| Crystal | Space group | Theory | Bulk modulus [GPa] |
|---|---|---|---|
| AlInBSb3 | P3m1 | HSE06 | 58 |
| Ag2BaSe2 | I4/mmm | r2SCAN | 53 |